First-principles data

Q: What does r2SCAN+rVV10 give for the reaction Hf* + F* + SiI4(g) → HfI* + SiFI3(g) at a top Hf atom (originally bonded to already come out onto the surface, 6.3 Å from its site, and has 6 F) on fluorinated m-HfO2(-111), F areal density 18.3 × 10¹⁴ cm⁻² (surface: rebuilt, cell area: 1.31 nm²) (remark: not checked against measurements; the surface has many rebuilt forms, and lower ones may exist; the surface is metastable, as it has a lower form)?
A: The reaction energy of the ligand's uptake is -0.21 eV.

Q: What does HSE06-D3(BJ)//r2SCAN+rVV10 give for the reaction Sn(tfac)* + Htfac(g) → Sn(tfac)2* + H* (on O) (tfac = trifluoroacetylacetonate) at a top Sn atom (originally bonded to 5 O) on clean rutile SnO2(110) surface (1.29 nm² surface cell) (remark: not checked against measurements; a state may be metastable; crowded by its periodic images; sensitive to the slab's thickness)?
A: The reaction energy of the ligand's uptake is 0.03 eV.

Q: What does ωB97M-V//r2SCAN+rVV10 give for the reaction AlH* + F* + SiH4(g) → AlH2* + SiH3F(g) at a top Al atom (originally bonded to 5 F) on amorphous-state AlF3 (1.39 nm² surface cell) (remark: not checked against measurements; a state may be metastable; one site of one small amorphous model)?
A: The reaction energy of the ligand's uptake is 1.10 eV.

Task: estimate the rev-vdW-DF2//r2SCAN+rVV10 result for the reaction Mg* + DME(g) → Mg(DME)* (DME = 1,2-dimethoxyethane) at a top Mg atom (originally bonded to 5 F) on MgF2(110) facet (1.58 nm² surface cell) (remark: not checked against measurements).
Answer: reaction energy of the ligand's uptake -1.81 eV

Task: estimate the r2SCAN+rVV10 result for the reaction Y(CH3)2* + F* + CH4(g) → Y(CH3)3* + HF(g) at a top Y atom (originally bonded to 3 O and 3 F) on bixbyite-structure Y2O3(111) fluorinated to 3.1 F per nm² (1.94 nm² surface cell) (remark: not checked against measurements; a state may be metastable).
Answer: reaction energy of the ligand's uptake 3.14 eV

Q: What does r2SCAN+rVV10 give for the reaction Al* + F* + CH4(g) → Al(CH3)* + HF(g) at a top Al atom (originally bonded to 4 F and 2 O) on amorphous-state AlOF (surface: rebuilt, cell area: 1.39 nm²) (remark: not checked against measurements; one site of one small amorphous model)?
A: The reaction energy of the ligand's uptake is 2.20 eV.

Task: estimate the RPBE//r2SCAN+rVV10 result for the reaction Hf(CH3)3* + F* + CH4(g) → Hf(CH3)4* + HF(g) at a top Hf atom (originally bonded to 6 F) on HfF4(100) facet (1.52 nm² surface cell) (remark: not checked against measurements).
Answer: reaction energy of the ligand's uptake 3.12 eV

Q: What does RPBE//r2SCAN+rVV10 give for the reaction Zn* + F* + CH3COOH(g) → Zn(CH3COO)* + HF(g) at a top Zn atom (originally bonded to 4 F and 1 O) on fluorinated wurtzite ZnO(10-10), with 11.9 F per nm² (1.34 nm² cell) (remark: not checked against measurements; the surface is metastable, as it has a lower form)?
A: The reaction energy of the ligand's uptake is 0.42 eV.

Q: What does ωB97M-V//r2SCAN+rVV10 give for the reaction Ni(py)* + pyridine(g) → Ni(py)2* (py = pyridine) at the added Ni atom (originally bonded to 4 Cl) on (10-14) NiCl2 with one additional NiCl2 unit (1.44 nm² surface cell) (remark: not checked against measurements)?
A: The reaction energy of the ligand's uptake is -1.18 eV.

Task: estimate the rev-vdW-DF2//r2SCAN+rVV10 result for the reaction Hf* + F* + H2(g) → HfH* + HF(g) at a top Hf atom (originally bonded to 6 F) on HfF4(100) facet (1.52 nm² surface cell) (remark: not checked against measurements).
Answer: reaction energy of the ligand's uptake 2.19 eV

Task: estimate the HSE06-D3(BJ)//r2SCAN+rVV10 result for the reaction Ga* + F* + H2O(g) → Ga(OH)* + HF(g) at a top Ga atom (originally bonded to 3 F and 2 O) on fluorinated β-Ga2O3(010), with 11.6 F per nm² (1.37 nm² cell) (remark: not checked against measurements; the surface is metastable, as it has a lower form).
Answer: reaction energy of the ligand's uptake -0.14 eV

Q: What does rev-vdW-DF2//r2SCAN+rVV10 give for the reaction Ir(HCOO)2* + HCOOH(g) → Ir(HCOO)3* + 0.5 H2(g) at the added Ir atom (originally bonded to 3 Ir) on Ir(111) carrying one adatom (1.59 nm² surface cell) (remark: not checked against measurements; a state may be metastable)?
A: The reaction energy of the ligand's uptake is -0.69 eV.

Q: What does rev-vdW-DF2//r2SCAN+rVV10 give for the reaction Zr(NH2)* + F* + NH3(g) → Zr(NH2)2* + HF(g) at a top Zr atom (originally bonded to 6 F) on ZrF4(100) in the β phase (1.54 nm² surface cell) (remark: not checked against measurements; a state may be metastable)?
A: The reaction energy of the ligand's uptake is 0.90 eV.

Q: What does rev-vdW-DF2//r2SCAN+rVV10 give for the reaction Sn(PMe3)* + PMe3(g) → Sn(PMe3)2* at a top Sn atom (originally bonded to 6 F) on SnF4(001) facet (1.65 nm² surface cell) (remark: not checked against measurements; a state may be metastable)?
A: The reaction energy of the ligand's uptake is 0.18 eV.

Task: estimate the rev-vdW-DF2//r2SCAN+rVV10 result for the reaction Cu* + CH3OH(g) → Cu(OCH3)* + H* (on O) at a top Cu atom (originally bonded to 1 O) on pristine Cu2O(111) surface (1.24 nm² surface cell) (remark: not checked against measurements; its electronic state is in doubt).
Answer: reaction energy of the ligand's uptake -0.47 eV

Task: estimate the rev-vdW-DF2//r2SCAN+rVV10 result for the reaction Al(acac)* + Hacac(g) → Al(acac)2* + H* (on O) at a top Al atom (originally bonded to 3 O) on pristine α-Al2O3(0001) (1.37 nm² surface cell) (remark: not checked against measurements; a state may be metastable; crowded by its periodic images).
Answer: reaction energy of the ligand's uptake -2.28 eV

Q: What does rev-vdW-DF2//r2SCAN+rVV10 give for the reaction Zn* + F* + C2H6(g) → Zn(C2H5)* + HF(g) at a top Zn atom (originally bonded to 5 F) on ZnF2(110) facet (1.65 nm² surface cell) (remark: not checked against measurements; a state may be metastable)?
A: The reaction energy of the ligand's uptake is 1.99 eV.

Q: What does rev-vdW-DF2//r2SCAN+rVV10 give for the reaction In* + F* + HI(g) → InI* + HF(g) at a top In atom (originally bonded to 3 O and 3 F) on bixbyite-structure In2O3(111) fluorinated to 3.4 F per nm² (1.78 nm² surface cell) (remark: not checked against measurements)?
A: The reaction energy of the ligand's uptake is -0.60 eV.

Q: What does r2SCAN+rVV10 give for the reaction Hf(C2H5)* + F* + C2H6(g) → Hf(C2H5)2* + HF(g) at a top Hf atom (originally bonded to already come out onto the surface, 6.3 Å from its site, and has 6 F) on fluorinated monoclinic HfO2(-111), with 18.3 F per nm² (in a rebuilt form of the surface, 1.31 nm² cell) (remark: not checked against measurements; the surface has many rebuilt forms, and lower ones may exist; the surface is metastable, as it has a lower form)?
A: The reaction energy of the ligand's uptake is 2.52 eV.

Task: estimate the rev-vdW-DF2//r2SCAN+rVV10 result for the reaction Sr* + F* + CH3OH(g) → Sr(OCH3)* + HF(g) at a top Sr atom (originally bonded to 7 F) on SrF2(111) facet (1.29 nm² surface cell) (remark: not checked against measurements).
Answer: reaction energy of the ligand's uptake 0.84 eV

Q: What does RPBE//r2SCAN+rVV10 give for the reaction Co* + pyridine(g) → Co(py)* (py = pyridine) at a top Co atom (originally bonded to 5 Cl) on CoCl2(10-14) facet (1.49 nm² surface cell) (remark: not checked against measurements)?
A: The reaction energy of the ligand's uptake is -0.51 eV.

Q: What does RPBE//r2SCAN+rVV10 give for the reaction CoCl2* + CO(g) → CoCl2(CO)* at the added Co atom (originally bonded to 3 Co) on Co(0001) carrying one adatom (1.31 nm² surface cell) (remark: not checked against measurements; a state may be metastable)?
A: The reaction energy of the ligand's uptake is -0.98 eV.

Q: What does rev-vdW-DF2//r2SCAN+rVV10 give for the reaction InBr* + F* + HBr(g) → InBr2* + HF(g) at a top In atom (originally bonded to 6 F) on InF3(01-12) facet (1.17 nm² surface cell) (remark: not checked against measurements; a state may be metastable)?
A: The reaction energy of the ligand's uptake is -0.12 eV.

Q: What does RPBE//r2SCAN+rVV10 give for the reaction Sc* + CO(g) → Sc(CO)* at a top Sc atom (originally bonded to 5 F) on fivefold site of ScF3(100) (1.62 nm² surface cell) (remark: not checked against measurements)?
A: The reaction energy of the ligand's uptake is -0.30 eV.

Task: estimate the r2SCAN+rVV10 result for the reaction Si* + iPrOH(g) → Si(OiPr)* + H* (on O) at a top Si atom (originally bonded to 4 O) on amorphous SiO2 at a free-OH density of 1.4 nm⁻² (1.45 nm² surface cell) (remark: not checked against measurements; one patch of a glass that a learned potential made; the site is in a strained three-membered ring; the surface is metastable, as it has a lower form).
Answer: reaction energy of the ligand's uptake -2.03 eV

Task: estimate the ωB97M-V//r2SCAN+rVV10 result for the reaction La(OCH3)2* + F* + Si(CH3)3(OCH3)(g) → La(OCH3)3* + SiF(CH3)3(g) at a top La atom (originally bonded to 9 F) on LaF3(0001) facet (1.33 nm² surface cell) (remark: not checked against measurements).
Answer: reaction energy of the ligand's uptake 0.11 eV

Q: What does r2SCAN+rVV10 give for the reaction Ga* + F* + CH4(g) → Ga(CH3)* + HF(g) at the added Ga atom (originally bonded to 6 F) on (01-12) GaF3 with one additional GaF3 unit (2.01 nm² surface cell) (remark: not checked against measurements)?
A: The reaction energy of the ligand's uptake is 0.56 eV.

Task: estimate the ωB97M-V//r2SCAN+rVV10 result for the reaction Zr* + F* + HBr(g) → ZrBr* + HF(g) at a top Zr atom (originally bonded to already come out onto the surface, 6.4 Å from its site, and has 6 F) on fluorinated m-ZrO2(-111), F areal density 18.0 × 10¹⁴ cm⁻² (surface: rebuilt, cell area: 1.33 nm²) (remark: not checked against measurements; a state may be metastable; the surface has many rebuilt forms, and lower ones may exist; the surface is metastable, as it has a lower form).
Answer: reaction energy of the ligand's uptake 0.23 eV

Q: What does rev-vdW-DF2//r2SCAN+rVV10 give for the reaction Ti(hfac)3* + Hhfac(g) → Ti(hfac)4* + H* (on O) at a top Ti atom (originally bonded to 5 O) on clean rutile TiO2(110) surface (1.15 nm² surface cell) (remark: not checked against measurements; a state may be metastable; crowded by its periodic images; sensitive to the slab's thickness)?
A: The reaction energy of the ligand's uptake is -0.18 eV.